DFT-r2SCAN predicts that triclinic NaMg$_{3}$AlMo$_{5}$O$_{20}$ (space group P$\bar{1}$) has an electron occupation of the 3p subshell per aluminum atom of 0.6, an Al 3p-band center vs. VBM (occupied states) of -4.30 eV, an electron occupation of the 4d subshell per molybdenum atom of 3.4, a Mo 4d-band center vs. VBM (occupied states) of -3.76 eV, an electron occupation of the 2p subshell per oxygen atom of 4.9 and an O 2p-band center vs. VBM (occupied states) of -2.11 eV.

DFT-r2SCAN gives orthorhombic Ti$_{2}$PdAu$_{2}$ (space group Cmcm) an electron occupation of the 3d subshell per titanium atom of 2.8, an occupied Ti 3d band center relative to the Fermi level of -1.77 eV, an electron occupation of the 4d subshell per palladium atom of 9.2, an occupied Pd 4d band center relative to the Fermi level of -3.57 eV, an electron occupation of the 5d subshell per gold atom of 9.6 and an occupied Au 5d band center relative to the Fermi level of -5.09 eV.

DFT-r2SCAN predicts that tetragonal LaNiRhGa$_{2}$ (space group P4/nmm) has an electron occupation of the 5d subshell per lanthanum atom of 2.0, an occupied La 5d band center relative to the Fermi level of -2.73 eV, an electron occupation of the 4f subshell per lanthanum atom of 0.2, an occupied La 4f band center relative to the Fermi level of -1.80 eV, an electron occupation of the 3d subshell per nickel atom of 8.9 and an occupied Ni 3d band center relative to the Fermi level of -1.88 eV.

r²SCAN+rVV10 predicts that trigonal Pb$_{2}$Bi$_{2}$Te$_{4}$S (space group P$\bar{3}$m1) has an electron occupation of the 6s subshell per lead atom of 1.9, a Pb 6s-band center vs. VBM (occupied states) of -7.58 eV, an electron occupation of the 6p subshell per lead atom of 1.7, an electron occupation of the 6s subshell per bismuth atom of 2.0, a Bi 6s-band center vs. VBM (occupied states) of -10.85 eV and an electron occupation of the 6p subshell per bismuth atom of 2.6.

DFT-r2SCAN predicts that rhombohedral LaRh(BO$_{3}$)$_{2}$ (space group R$\bar{3}$) has an electron occupation of the 5d subshell per lanthanum atom of 1.0, a La 5d-band center vs. VBM (occupied states) of -4.51 eV, an electron occupation of the 4f subshell per lanthanum atom of 0.2, a La 4f-band center vs. VBM (occupied states) of -3.18 eV, an electron occupation of the 4d subshell per rhodium atom of 7.3 and a Rh 4d-band center vs. VBM (occupied states) of -1.87 eV.

r²SCAN+rVV10 gives triclinic C$_{32}$H$_{34}$Cl$_{4}$O$_{6}$W$_{2}$ (space group P$\bar{1}$) an electron occupation of the 2p subshell per oxygen atom of 4.4, an O 2p-band center vs. VBM (occupied states) of -6.88 eV, an electron occupation of the 3p subshell per chlorine atom of 5.0 and a Cl 3p-band center vs. VBM (occupied states) of -3.96 eV.

DFT-r2SCAN predicts that tetragonal Ba$_{2}$MgZn$_{4}$In$_{3}$ (space group P$\bar{4}$m2) has an electron occupation of the 5p subshell per indium atom of 3.3 and an occupied In 5p band center relative to the Fermi level of -1.92 eV.

r²SCAN+rVV10 predicts that triclinic C$_{14}$H$_{10}$CuN$_{2}$O$_{8}$ (space group P$\bar{1}$) has an electron occupation of the 2p subshell per carbon atom of 2.4, a C 2p-band center vs. VBM (occupied states) of -6.06 eV, an electron occupation of the 2p subshell per oxygen atom of 4.7 and an O 2p-band center vs. VBM (occupied states) of -4.00 eV.

DFT-r2SCAN predicts that tetragonal AgAl$_{2}$ (space group P4/nmm) has an electron occupation of the 4d subshell per silver atom of 9.8, an occupied Ag 4d band center relative to the Fermi level of -5.52 eV, an electron occupation of the 3p subshell per aluminum atom of 2.2 and an occupied Al 3p band center relative to the Fermi level of -4.39 eV.

DFT-r2SCAN gives tetragonal Ti$_{2}$Ni$_{2}$Ir$_{2}$ZnAl (space group P$\bar{4}$m2) an electron occupation of the 3d subshell per zinc atom of 9.9, an occupied Zn 3d band center relative to the Fermi level of -7.49 eV, an electron occupation of the 3p subshell per aluminum atom of 2.5 and an occupied Al 3p band center relative to the Fermi level of -4.11 eV.

DFT-r2SCAN gives BaPd2Si2 (space group C2/c) an electron occupation of the 5p subshell per barium atom of 6.0, an occupied Ba 5p band center relative to the Fermi level of -13.66 eV, an electron occupation of the 4d subshell per palladium atom of 9.3, an occupied Pd 4d band center relative to the Fermi level of -3.96 eV, an electron occupation of the 3p subshell per silicon atom of 3.1 and an occupied Si 3p band center relative to the Fermi level of -3.21 eV.

DFT-r2SCAN gives NbS (space group Cm) an electron occupation of the 4d subshell per niobium atom of 4.3, an occupied Nb 4d band center relative to the Fermi level of -2.78 eV, an electron occupation of the 3p subshell per sulfur atom of 4.3 and an occupied S 3p band center relative to the Fermi level of -5.13 eV.

DFT-r2SCAN gives trigonal ordered Ba$_{0.5}$Sr$_{0.5}$ZnGe (space group P$\bar{3}$m1) an electron occupation of the 5p subshell per barium atom of 6.0, an occupied Ba 5p band center relative to the Fermi level of -13.85 eV, an electron occupation of the 3d subshell per zinc atom of 10, an occupied Zn 3d band center relative to the Fermi level of -7.49 eV, an electron occupation of the 4s subshell per germanium atom of 1.7 and an occupied Ge 4s band center relative to the Fermi level of -8.26 eV.

DFT-r2SCAN predicts that orthorhombic Ca$_{3}$Ni$_{2}$Ge$_{8}$ (space group Cmmm) has an electron occupation of the 3d subshell per nickel atom of 8.9, an occupied Ni 3d band center relative to the Fermi level of -2.31 eV, an electron occupation of the 4s subshell per germanium atom of 1.5, an occupied Ge 4s band center relative to the Fermi level of -8.62 eV, an electron occupation of the 4p subshell per germanium atom of 3.0 and an occupied Ge 4p band center relative to the Fermi level of -3.60 eV.

r²SCAN+U predicts that rhombohedral La$_{3}$Mn$_{2}$Sb$_{3}$O$_{14}$ (space group R$\bar{3}$m) has an electron occupation of the 5d subshell per lanthanum atom of 1.1, a La 5d-band center vs. VBM (occupied states) of -3.86 eV, an electron occupation of the 4f subshell per lanthanum atom of 0.2, a La 4f-band center vs. VBM (occupied states) of -2.84 eV, an electron occupation of the 3d subshell per manganese atom of 5.1 and a Mn 3d-band center vs. VBM (occupied states) of -2.74 eV.

DFT-r2SCAN gives tetragonal Mn$_{4}$Ir$_{2}$GaSi (space group P$\bar{4}$m2) an electron occupation of the 4p subshell per gallium atom of 2.7, an occupied Ga 4p band center relative to the Fermi level of -4.14 eV, an electron occupation of the 3p subshell per silicon atom of 3.2 and an occupied Si 3p band center relative to the Fermi level of -4.88 eV.